First-principles data

Task: estimate the r²SCAN result for Al25Te2P27 [Imm2] (middle pair).
Answer: shortest distance between the two Te atoms 5.256 Å

Q: What does r2SCAN+SOC give for a neutral Ti antisite on the W site (Ti_W) in TiWB2 [Pmc2_1, no. 26] (32-atom host supercell, chemical potentials taken from the elemental phases)?
A: The formation energy is -0.75 eV.